Simulation summary

Ta$_2$N$_2$PCl (No. 7) / PBE / shortest bond length from P to its first coordination sphere: 2.527 Å / longest P bond length in the first coordination shell: 2.535 Å